Simulation summary

rev-vdW-DF2 gives the reaction Pt(MeCp)* + O* → Pt* + cyclo[C(CH3)(O)CHCHCHCH]* on Pt(111) (remark: the saddle is only one stage's, and another may be higher; the barrier may be too low, as DFT didn't follow the whole path; DFT didn't follow the whole path) a Pt–C distance in the transition state, breaking bond of 2.89 Å, a transition-state C–O distance for the bond being formed of 1.45 Å, a transition-state imaginary-mode wavenumber with immobile slab atoms, sign dropped of 17 cm^-1, a q_Bader(ads) at the TS of -0.36 e and a ZPE correction to Ea,fwd of 0.00 eV.
r2SCAN+rVV10//rev-vdW-DF2 predicts that the reaction Rh(hfac)(CO)2* + O* → Rh(CO)2* + CF3C(O)2CHC(CF3)O* on Rh(100) (hfac: hexafluoroacetylacetonate) (remark: this method puts whole depositions too far uphill) has an energy of reaction with all species adsorbed separately of 0.89 eV.
HSE06 predicts that a C atom occupying a B lattice site complexed with a vacancy on the N sublattice (C_{B}–V_{N}) in zincblende BN (charge +1, spin 1/2, about C3v symmetry, nucleus: C with 3 N at 1.47 Å, part of the defect and with the most spin) has a principal ¹³C hyperfine coupling constant of smallest magnitude of 336 MHz, a principal ¹³C hyperfine coupling constant of intermediate magnitude of 336 MHz, a principal ¹³C hyperfine coupling constant of largest magnitude of 526 MHz and a part of the ¹³C hyperfine constant a_iso due to core-electron spin polarization of -68.6 MHz.
binary-encounter-Bethe (BEB) theory on Hartree-Fock orbitals with an ωB97M-V threshold predicts that gaseous GeMe3(NMe2) (name: (dimethylamino)trimethylgermane) (remark: this method missed its lab check) has a maximum total electron-impact ionization cross section of 20.0 Å².
DD-r2SCAN predicts that a W atom occupying a Hf lattice site (W_{Hf}) in HfO₂ in #29 (net spin 1 μB at charge -3 and 0 μB at charge -4) has a (3-/4-) level relative to the valence band maximum of 5.98 eV and a (3-/4-) level's depth below the conduction band minimum of 0.89 eV.
HSE06 on r2SCAN geometries gives the F-43m phase of GaAs with Sn-for-As substitution at 6.25% of the As positions (doping level 1.4×10²¹ cm⁻³) (periodic array of neutral dopants, at the undoped r2SCAN lattice, no spin-orbit coupling) (remark: not checked against measurements) a doping-induced valence band edge shift (aligned at the host cores) of 0.365 eV, a valence-band-edge spectral weight after doping of 81 %, a Sn-projected weight of the valence-band edge of 15 %, a shift of the conduction band minimum on doping, referenced to the host atomic cores of 0.161 eV, a CBM spectral weight of 88 % and a fraction of the conduction band edge state on tin of 1.4 %.
r2SCAN ΔSCF on HSE06 geometries gives an added F atom (bonded to 2 Hf at 2.07 to 2.24 Å with an angle of 139°; 0.3 Å into the amorphous SiO2 from the interface) at an O vacancy with added 2 F (charge 0; 0.8 Å into the amorphous HfO2 from the interface) in a stack of amorphous HfO₂ film on amorphous SiO₂ (remark: atoms' shifts narrowly missed their lab check; one small model of the interface; includes a wider rearrangement of the stack) a F 1s BE vs. amorphous HfO₂ VBM (calibrated to one measured line) of 682.86 eV.
r2SCAN predicts that AlAs (F-43m) with Zn replacing 3.12% of the Al atoms (6.8×10²⁰ cm⁻³) (periodic array of neutral dopants, at the undoped r2SCAN lattice) (remark: not checked against measurements) has a spin-orbit-induced change in the band-filling energy Ev − EF of the undoped host at equivalent rigid-band hole doping of 0.077 eV.
r2SCAN+rVV10 gives the etch step (*N)2(*NH)SiH + HF(g) + HF(g) → (*N)2(*NH)SiF + HF(g) + H2(g) (HF replacing H, with a second HF as the proton's relay) on β-Si₃N₄(0001) with 6.0 NH and 6.0 Si-H per nm² (1.50 nm² cell) (remark: this method missed its lab check on barriers) an activation barrier relative to the adsorbed reactants of 1.61 eV, a ΔETS vs. isolated reactants of 0.56 eV and a reverse barrier from the adsorbed products of 2.64 eV.
B3LYP-D4/C-PCM with 12 explicit outer waters gives aqueous [Zr(C5H8NO2)(OH)3(H2O)] (octahedral, singlet, ligand bound by 1 amine N and 1 carboxyl O; ligand, in any protonation state: L-prolinate) a Zr–O(ligand carboxyl) bond distance (mean) of 2.213 Å, a ⟨r(Zr–N_amine)⟩ of 2.409 Å, an average zirconium–hydroxide bond distance of 2.005 Å, an average zirconium–water bond length of 2.285 Å, a count of donated hydrogen bonds to outer-sphere water of 5 and a number of HOH···solute hydrogen bonds from the outer waters of 5.
r2SCAN+rVV10//rev-vdW-DF2 predicts that the reaction Hf(CH3O)(MeCp)2* → Hf(MeCp)2* + CH3O* on Hf/N-terminated HfN(100) (remark: this method puts whole depositions too far uphill) has an energy of reaction with all species adsorbed separately of 0.30 eV.
one-shot HSE06 on r2SCAN+rVV10 orbitals and geometries predicts that a free-standing (111) film of 5 cation layers cut from polar orthorhombic (Pca21) ZrO2 (polar axis c, with 4 H2O taken up on each face per 46 Å² cell) (remark: not checked against measurements; some molecules are loosely bound and turn easily; sensitive to the arrangement of H; the k-mesh can miss a band edge) has an electron affinity (EA) based on the bulk conduction band edge, on the face with negative polarisation charge of 1.57 eV.
RPBE gives a 6-atom Zn cluster on Co(0001) (lowest flat-lying form) a shortest intracluster Zn–Zn distance of 2.65 Å, a distance to the nearest surface Co atom of 2.47 Å, a Q_Bader of the cluster of 0.47 e, a μ_spin(cluster), Hirshfeld of 0.0 μ_B and a binding energy of the cluster to the surface, relative to the free cluster in the same frozen geometry (positive if bound) of 6.12 eV.
r2SCAN with HSE06 band edges gives Pd on Zr's site in HfZrO4 in P-1 (an ordered alloy, with the pure elements as reservoirs) (remark: not checked against measurements) a ΔHf (EF = E_VBM + Eg/2) of 10.63 eV and a lowest-formation-energy charge state at midgap of -2 e.
r2SCAN with semicore states gives a Zn atom (bonded to 4 O at 1.88 to 1.99 Å) in amorphous oxide of In and Zn in the atomic ratio 2:1 (defect-free, quenched sample 7) (remark: such values missed their lab check; a learned potential made the glass) a ⁶⁷Zn C_Q of -22.4 MHz.
rev-vdW-DF2 gives a vacancy of In beside an adatom of H in free-standing monolayer InSe (remark: a lower state was found; such values missed their lab check) a (2+/0) level relative to the valence band maximum of -0.17 eV, a (2+/0) level's depth below the conduction band minimum of 1.63 eV and an ε(+2/0) vs. vacuum of -6.32 eV.
HSE06 predicts that Ga on Si's site next to interstitial H in zinc-blende SiGe in F-43m (an ordered alloy, charge -1, spin 1/2, about Cs symmetry, nucleus: Ge with 4 Si at 2.39 to 2.40 Å, 5.8 Å from the atom with the most spin, mean of 2 alike) (remark: this charge is never the stable one; probably depends on the cell's size) has a Voronoi atomic spin population ρ of 0.011 electrons, an integrated s spin density inside the atomic PAW sphere of 0.005 electrons and a Np↑ − Np↓ in the atom's PAW sphere of 0.002 electrons.
r2SCAN gives an O atom (bonded to 4 In; 3.15 Å from the defect) at an O vacancy (charge +2; the missing O was bonded to 3 In; nearest metals In at 2.4 Å, In at 2.6 Å, In at 2.8 Å, In at 2.8 Å and Ga at 2.9 Å) in amorphous In-Ga oxide (In:Ga = 3:1) (remark: such values missed their lab check; a learned potential made the glass) a ¹⁷O quadrupolar coupling constant C_Q of 4.05 MHz and an EFG tensor asymmetry of 0.35.
PBEsol on r2SCAN geometries predicts that Cr diffusion by exchange with a vacancy in IrAl in #221 (on Ir's site, paired with a vacancy of Ir) (remark: not checked against measurements; an upper bound; activation energies built on it missed their lab check) has an Em (3D) of 4.64 eV and a highest saddle-point energy for solute jumps, relative to the most stable solute–vacancy pair of 2.83 eV.
PBEsol ΔSCF on r2SCAN geometries gives a Be atom occupying a Ga lattice site complexed with a Ge atom occupying a Ga lattice site (Be_{Ga}–Ge_{Ga}) in beta-Ga₂O₃ in #12 (charge 0, on the Ga site with 4 O at 1.84 to 1.87 Å, atom: O with 1 Be at 1.73 Å, 1 Ge at 1.76 Å and 1 Ga at 2.00 Å, 1.7 Å from the defect) (remark: such values missed their lab check) an O 1s XPS chemical shift vs. the equivalent site in the defect-free crystal of 0.24 eV and an O 1s core-level shift with respect to the site-averaged pristine bulk value of 0.35 eV.
r2SCAN predicts that C on Si's site next to Mg on Si's site in 4H-SiC in P63mc (on the hexagonal site of Si and the quasi-cubic site of Si, net spin 2 μB at charge 0 and 1 μB at charge -1, in a metastable form at charge -1) (remark: the spin is unsure; from an extrapolated curve; such barriers missed their lab check, and real ones can be far lower) has a ΔEb for electron capture, q = 0 (classical, from potential energy curves along the configuration coordinate) of 2.49 eV.
r2SCAN ΔSCF on r2SCAN+rVV10 geometries predicts that a C atom (in C6H18HfN3; bonded to 3 H and N; C-N 1.45 Å) of reacted HfCp(NMe2)3 (split into C6H18HfN3 (on Si and Ti) and C5H5 (on Ti)) on pristine C54 TiSi₂(001) (coverage 0.64 per nm²) (remark: not checked against measurements; the thin slab distorts; the surface is metastable, as it has a lower form; other products may be lower) has an initial-state part of the C 1s shift (relative to C bonded to 3 H and N in gaseous HfCp(NMe2)3, after adding the adsorbate-free surface's work function) of 1.19 eV.
HSE06 on r2SCAN geometries gives cubic SrTiO3 (Pm-3m) with F on 4.17% of the O sites (2.1×10²¹ cm⁻³) (periodic array of neutral dopants, at the undoped r2SCAN lattice, no spin-orbit coupling) (remark: this method missed its lab check; forms that distort the whole host were lower) a calculated band gap change of the undoped host at the same electron concentration in a jellium background of 0.125 eV, an optical effective mass for the same electron doping modelled by a uniform neutralising background instead of dopants of 0.715 m_e and an unscreened ωp of the jellium-compensated pristine host at equal electron concentration of 2.01 eV.
DD-PBE0 on HSE06 geometries gives a Cr atom occupying an Al lattice site (Cr_{Al}) in 2H-AlN (charge 0, spin 3/2, about Cs symmetry, nucleus: Al with 4 N at 1.88 to 1.90 Å, 3.03 Å from the atom with the most spin, mean of 2 alike) (remark: the isotropic part lacks core polarization) a ²⁷Al isotropic hyperfine coupling constant of 3.84 MHz and a ²⁷Al anisotropic hyperfine constant b (A∥ = a + 2b) of 0.79 MHz.
rev-vdW-DF2 gives the band of the symmetric C-H stretch of CH3 bonded to Si (3 modes per cell) at the reacting site before the step O-SiMe3* + SiCl4 → O-SiCl3* + SiMe3Cl (earlier: SiMe3(NMe2) binds at O-H and loses NMe2 as HNMe2) on hydroxylated α-cristobalite SiO₂(101) (single silanols, 4.9 OH/nm²) (1.6 nm² cell) (remark: not checked against measurements) an out-of-plane IR intensity per cell of 2.5 km/mol.
r2SCAN gives an O atom (bonded to 1 In and 3 Zn; 2.77 Å from the defect) at interstitial H (charge -1; as H on metal; nearest metals Zn at 1.7 Å, Zn at 1.8 Å, Zn at 2.8 Å, Zn at 3.1 Å and In at 3.5 Å) in amorphous oxide of In and Zn in the atomic ratio 1:1 (remark: not checked against measurements; a learned potential made the glass; usually not the lowest form at this charge; without the cell's charged background, about 0.2 eV higher per unit of positive charge; with the core hole its sign may differ) an O 1s binding energy shift without final-state effects, relative to the O average in the defect-free film of 0.03 eV and a defect-induced initial-state shift in the O 1s binding energy of the same atom of -0.47 eV.
rev-vdW-DF2//r2SCAN+rVV10 predicts that the etch step (*Ge)2(*GeH)GeH + HF(g) + H2O(g) → (*Ge)2GeHF + *GeH2 + H2O(g) (HF breaking the Ge-Ge dimer bond, with H2O as the proton's relay) on Ge(100)-(2×1), with one H on each dimer atom (1.28 nm² cell) (remark: r2SCAN+rVV10 missed its lab check on barriers) has an activation barrier relative to the adsorbed reactants of 1.37 eV.
r2SCAN gives zinc blende AlN with Ca on 16.7% of the cation sites and Sn on 16.7% of the cation sites (stress-free, one quasi-random Al32Ca8Sn8N48 cell) (remark: not checked against measurements) an energy referenced to the wurtzite polymorph of 37.8 meV per formula unit.
rev-vdW-DF2 predicts that atomic Cl on the Mo/Si-terminated tetragonal MoSi2(110) surface (1.9 Cl atoms/nm², most stable site) has a largest shift in a host atom's position of 0.12 Å and an elastic energy of the host crystal of 0.11 eV.
r2SCAN+rVV10 predicts that a parallel-plate capacitor of wurtzite-type Ga₀.₆₇Sc₀.₃₃N(0001) with both Mo(110) plates grounded (8 cation planes thick, ordered alloy with zigzag chains of the rarer cation, bcc Mo strained to fit the film, single domain, at the interface that the polarization points away from) (remark: not checked against measurements; the electrode is strained by up to 5.2%; an interface reacted) has a distance between the film's outermost cation plane and the first electrode plane of 2.52 Å, an interface-plane rumpling on the electrode side of 0.37 Å, a Bader charge per unit area of the electrode half nearer the interface of 5.52 e/nm², a mean N Bader charge (outermost N sites of the film) of -1.54 e and a greatest out-of-plane protrusion of the film's N atoms past its interfacial cation layer of 2.53 Å.
r2SCAN+rVV10 gives the TaN/o-Hf₀.₅Zr₀.₅O₂/TaN stack in short circuit ((001)-oriented Pca2_1 film, Ta-terminated (111) electrodes) (8 cation planes thick, ordered alloy, rock-salt TaN strained to fit the film, abrupt single-domain model, polarization counted from cubic fluorite, with 1/2 O added and 1/2 H added for each outermost cation at its top interface, polarized toward the top interface) (remark: not checked against measurements; an electrode reconstructed; an electrode reconstructed in the reference capacitor) a Φn(top interface) − Φn(stoichiometric top interface) of -0.53 eV.
HSE06 on r2SCAN geometries predicts that an In atom (bonded to 5 O; 3.29 Å from the defect) at an O vacancy with one H 2.4 Å away (charge -1; as H on metal; the missing O was bonded to 1 In and 3 Zn; the metals nearest to the vacant site are In at 1.7 Å, Zn at 1.8 Å, Zn at 2.0 Å, Zn at 2.3 Å and In at 3.3 Å) in amorphous oxide of In and Zn in the atomic ratio 1:3 (remark: such values missed their lab check, which had only other elements; a learned potential made the glass; it may ionize in a larger cell; metals trap two of the electrons, and in HSE06 such forms are almost never as stable as charge +1) has a ¹¹⁵In NQCC (C_Q) of 338 MHz.